Within r2SCAN+rVV10, KAlTe2 (I4/mcm) is found to have a density of 4.21 g/cm³ and a cohesive energy of 3.37 eV/atom.